formula  space group  system  method  electronic DOS in a window of about ±0.4 eV centered on the Fermi energy [states/eV per atom]
La2RuCo3  P63/mmc  Ir substituting for Ru, 1 in 6  AM05  1.377